Calculated properties

RPBE//r2SCAN+rVV10 gives the reaction O-Ti(OEt)3* + H → O-Ti(OEt)2* + EtOH (ligand's removal by a hydrogen atom; following O-H* + Ti(OEt)4 → O-Ti(OEt)3* + EtOH; the grafted Ti is bonded to one O of the surface) on OH-terminated α-cristobalite SiO₂(101) with 4.9 OH nm⁻² as single silanols (simulation cell of area 1.63 nm²) (remark: not checked against measurements) an adsorption energy before reaction (negative if bound) of 0.15 eV, a reaction energy (from the separated reactants to the separated products) of -0.53 eV, a reaction energy (from the separated reactants to the adsorbed products, before desorption) of -0.59 eV and a desorption energy of the gaseous product of 0.06 eV.